An O atom (bonded to 2 In and 1 Zn; 2.78 Å from the defect) at two interstitial H from a split H2 (charge 0; as one H on metal and a hydroxyl; the metals nearest to either H are Zn at 1.7 Å, In at 2.1 Å, Zn at 2.5 Å, Zn at 2.5 Å and In at 2.7 Å) in InGaZnO4 (amorphous, quench rate = 270 K/ps) was studied in r2SCAN (remark: not checked against measurements; a learned potential made the glass; with the core hole its sign may differ), where its initial-state chemical shift of the O 1s binding energy from its mean in the defect-free film equals -0.50 eV and its initial-state contribution to the O 1s binding energy shift, referenced to the same atom with no defect present equals 0.04 eV. Within r2SCAN, an O atom (bonded to 3 Ga; 3.64 Å from the defect) at an O vacancy (charge 0; the missing O was bonded to 4 Ga; nearest metals Ga at 1.5 Å, Ga at 2.0 Å, Ga at 2.3 Å, Ga at 2.4 Å and Ga at 3.3 Å) in amorphous In-Ga oxide (In:Ga = 1:5) (remark: not checked against measurements; a learned potential made the glass; with the core hole its sign may differ) is found to have an initial-state chemical shift of the O 1s binding energy from its mean in the defect-free film of -0.34 eV and an initial-state contribution to the O 1s binding energy shift, referenced to the same atom with no defect present of -0.12 eV. An O atom (bonded to 1 Ga and 3 Zn; 2.71 Å from the defect) at an O vacancy holding one H (charge +1; as H on metal; the missing O was bonded to 1 In, 1 Ga and 2 Zn; nearest metals In at 2.0 Å, Zn at 2.1 Å, Zn at 2.3 Å, Ga at 2.5 Å and In at 3.6 Å) in a-InGaZnO (In:Ga:Zn = 3:2:1) was studied in r2SCAN (remark: not checked against measurements; a learned potential made the glass; includes a lasting rearrangement of the glass; without the cell's charged background, about 0.2 eV higher per unit of positive charge; with the core hole its sign may differ), where its initial-state chemical shift of the O 1s binding energy from its mean in the defect-free film equals 0.34 eV and its initial-state contribution to the O 1s binding energy shift, referenced to the same atom with no defect present equals 0.35 eV. Within r2SCAN, an O atom (bonded to 2 Ga and 1 Zn; 2.79 Å from the defect) at an O vacancy (charge 0; the missing O was bonded to 2 Ga and 1 Zn; nearest metals Ga at 1.2 Å, Ga at 1.6 Å, Zn at 2.1 Å, Zn at 2.8 Å and Ga at 3.2 Å) in gallium zinc oxide (amorphous, 1 Ga per 1 Zn) (remark: not checked against measurements; a learned potential made the glass; with the core hole its sign may differ) is found to have an initial-state chemical shift of the O 1s binding energy from its mean in the defect-free film of 0.08 eV and an initial-state contribution to the O 1s binding energy shift, referenced to the same atom with no defect present of -0.09 eV. Within r2SCAN, an O atom (bonded to 3 In and 2 Zn; 3.30 Å from the defect) at an O vacancy holding two H (charge +2; as one H on metal and a hydroxyl; the missing O was bonded to 3 In; nearest metals In at 1.9 Å, In at 2.3 Å, In at 2.7 Å, Zn at 3.3 Å and Zn at 3.4 Å) in indium zinc oxide (amorphous, 1 In per 1 Zn) (remark: not checked against measurements; a learned potential made the glass; includes a lasting rearrangement of the glass; without the cell's charged background, about 0.2 eV higher per unit of positive charge; with the core hole its sign may differ) is found to have an initial-state chemical shift of the O 1s binding energy from its mean in the defect-free film of -0.05 eV and an initial-state contribution to the O 1s binding energy shift, referenced to the same atom with no defect present of 0.10 eV.